First-principles data

compound	symmetry	system	theory	remark	¹⁷⁷Hf Fermi contact hyperfine interaction [MHz]	¹⁷⁷Hf anisotropic hyperfine parameter b (A∥ = a + 2b) [MHz]
monoclinic HfO2	P21/c	S on O's site next to Sc on Hf's site, charge 0, spin 1/2, on the O site with 3 Hf at a mean 2.08 Å, about C1 symmetry, nucleus: Hf with 6 O at 2.04 to 2.21 Å and 1 S at 2.85 Å, 2.85 Å from the atom with the most spin	PBEsol on HSE06 geometries	this charge is never the stable one; the isotropic part lacks core polarization	8.43	2.80